formula  symmetry  system  method  remark  result
intermetallic NbRu₂NiAl₂(0 1 0)  Amm2  6.3 Å film  r2SCAN+rVV10  -  E_vac − E_F 4.68 eV
potassium indium bromide (K₄InBr₅)  I4/m  (0 0 1) surface, 13.1 Å film  r2SCAN+D4  -  IP 5.15 eV
MnPd14Ga  P4/mmm  Cd substituting for Pd (site 2 of 5), 1 in 28  r²SCAN  doubtful  net spin magnetization integrated over the cell 12.95 μ_B
BaSeAsPO₈  Cm  -  HSE06  -  E_f -1.74 eV atom⁻¹
Bi₃SbP₄S₄  P1  -  rVV10  -  hole eff. mass (directional harmonic avg.) 0.335 m₀; G_VRH 12.22 GPa; aggregate Young's modulus Y (VRH) 31.00 GPa; frequency of the highest optical mode at Γ in the computed cell 426.2 1/cm; SbPS–BiPS mixing energy (P1 endmembers as reference) -3.873 meV atom⁻¹; Poisson's ratio from the Hill-averaged bulk and shear moduli 0.268
intermetallic ScZr₂Al₃  Imma  -  r²SCAN  -  E_f -0.48 eV atom⁻¹
scandium niobium vanadium oxide (Sc₂NbVO₈)  Amm2  -  r2SCANh  -  median ħω of optical transitions 8.647 eV
cadmium mercury zinc telluride (CdHg₄Zn₃Te₈)  Cmm2  -  DD-r2SCANH  -  computed widest band gap in the vicinity of the Fermi level 0.886 eV; computed occupied-unoccupied gap 0.886 eV